Calculated properties

r²SCAN gives ThUC2 (space group I4_1/amd) a volume of 17.4 Å³ per atom.
r²SCAN predicts that Rb6SrS4 (space group P63mc) has a density of 2.97 g/cm³ and a cohesive energy of 3.06 eV/atom.
r²SCAN predicts that Co2Ni7H3 (space group P-31m) has a volume of 8.4 Å³ per atom.
PBE gives Mn5FeP3 (space group Ama2) a net magnetic moment of 0.39 μB per atom.
r²SCAN+rVV10 gives CaBi3O4Br3 (space group I4mm) a theoretical band gap of 1.23 eV.
r²SCAN+rVV10 predicts that Au2ICl (space group Amm2) has a density of 7.89 g/cm³ and a cohesive energy of 2.70 eV/atom.
r²SCAN gives Mn2Fe4AlS8 (space group Amm2) (remark: the magnetic order is undecided) a largest atomic moment of 4.07 μB, a magnetisation of 0.34 T, a size of the spin polarisation at Fermi level of 100 % and a lead of parallel spins over the best other order of -269 meV per magnetic atom.
r²SCAN+U gives CrV(BO3)2 (space group R-3) a volume of 8.8 Å³ per atom.